Calculated properties

- SrPb3V2O8 [Amm2], in the unit cell of Ba3SrV2O8: PBEsol DOS near EF (about ±0.4 eV) 0.329 states/eV per atom, spin polarization P close to the Fermi level 82.23 %, largest local spin magnetic moment μ_spin 0.891 μB
- Ru4CoIr7 [C2]: WC DOS near EF (about ±0.4 eV) 0.972 states/eV per atom
- MoSe2 [Pa-3]: HSE06 DOS near EF (about ±0.4 eV) 0.063 states/eV per atom, spin polarization P close to the Fermi level -52.21 %, largest local spin magnetic moment μ_spin 2.222 μB
- ScPd3 [Pm-3m], unit cell dimensions taken from CmPd3: r2SCAN+SOC DOS near EF (about ±0.4 eV) 0.677 states/eV per atom
- Ta3W2Mo [Cmmm], (100) biaxial strain, ε = +1%: LDA DOS near EF (about ±0.4 eV) 0.747 states/eV per atom
- Ba3ScCo2O9 [P-3m1]: r2SCAN DOS near EF (about ±0.4 eV) 0.510 states/eV per atom, spin polarization P close to the Fermi level -57.54 %, largest local spin magnetic moment μ_spin 2.425 μB
- LaNiNb2O7Cl [P4/mmm]: PBEsol+SOC DOS near EF (about ±0.4 eV) 0.313 states/eV per atom, largest local spin magnetic moment μ_spin 1.108 μB, largest absolute orbital contribution to an atom's magnetic moment 0.200 μB
- Li7Nb12O24 [P-1]: PBEsol DOS near EF (about ±0.4 eV) 0.418 states/eV per atom, VRH shear modulus G 66.55 GPa, E_VRH 168.4 GPa, VRH Poisson's ratio 0.265, isotropic aggregate VP 6.127 km/s, S-wave velocity of the polycrystalline material 3.464 km/s
- alpha-IrSn4: HSE06 DOS near EF (about ±0.4 eV) 0.191 states/eV per atom
- VWB4 [Pmma]: HSE06 DOS near EF (about ±0.4 eV) 0.318 states/eV per atom, VRH shear modulus G 197.3 GPa, E_VRH 494.1 GPa, VRH Poisson's ratio 0.252, isotropic aggregate VP 7.957 km/s, S-wave velocity of the polycrystalline material 4.580 km/s
- C6H12AgN2O8 [P-1], under 2 GPa pressure: r2SCAN+SOC (remark: doubtful: the average over energy may be far from the value at the Fermi level itself, and can even change the other way) DOS near EF (about ±0.4 eV) 0.097 states/eV per atom
- SrFeN2 [Cmce], (100) biaxial strain, ε = +1.5%: vdW-DF-cx DOS near EF (about ±0.4 eV) 0.619 states/eV per atom
- Co3Ga2SnGe [C2/c], NM calculation: r2SCAN DOS near EF (about ±0.4 eV) 0.579 states/eV per atom, relative energy (reference: run with ferromagnetic initial moments) 67.79 meV per Co atom
- Hf2CN [I41/amd]: r2SCAN-L DOS near EF (about ±0.4 eV) 0.212 states/eV per atom, total energy with respect to the Pmm2-ordered phase -10.52 meV/atom
- NbTi2Si3C6 [P3m1]: r2SCAN DOS near EF (about ±0.4 eV) 0.247 states/eV per atom
- Cu4SiGeTe6 [Cm]: HSE06 DOS near EF (about ±0.4 eV) 0.086 states/eV per atom